Simulation summary

Q: What does SevenNet-0 (machine-learned potential) give for K2PdSe2 (space group Cmc21)?
A: The lowest ω_opt(Γ) (< 0 if imaginary) is 24.20 cm^-1.

Q: What does DFT-HSE06 give for τ-MnAl (-1.6% biaxial strain in the (110) plane)?
A: The density of states N(E) averaged over approximately E_F ± 0.2 eV is 0.326 states/eV per atom, the spin polarisation of the electronic states near the Fermi level is -43.20 % and the maximum spin magnetic moment on a single atom is 3.882 μB.
Experiment gives unstrained MnAl (τ, P4/mmm) an ordered moment of 1.94 μB (for Mn).

Q: What does OFR2 give for AgCd2AlSe4 (space group I-42m)?
A: The harmonic average of the effective mass of holes over crystal directions is 0.372 m_e.

Task: estimate the DFT-PBEsol result for VSe2 (space group Pbca) (on the lattice of HfSe2).
Answer: net magnetization 0.33 μ_B/atom

Task: estimate the DFT-PBEsol result for NiY2SiO6 (space group R-3).
Answer: V/N 10.1 Å³ per atom

Q: What does DFT-PBEsol give for ordered Ga0.5Al1.5BP3 (space group P3m1)?
A: The harmonic average of the effective mass of holes over crystal directions is 0.369 m_e, the arithmetic mean of the Voigt and Reuss shear moduli is 57.20 GPa, the Young's modulus E in the Hill approximation is 144.0 GPa, the second-order elastic constant C11 is 173.5 GPa and the second-order elastic constant C12 is 55.38 GPa.

Q: What does GFN1-xTB (tight binding) give for Ti6SeO5 (space group P-62m) (remark: doubtful: so small a gap may close between the k-points)?
A: The computed electronic band gap is 0.05 eV.

Q: What does rSCAN give for Cu2CdGeTe4 (space group I-42m) (remark: doubtful: the gap is so narrow that the bands may be crossed or inverted)?
A: The computed electronic band gap is 0.14 eV.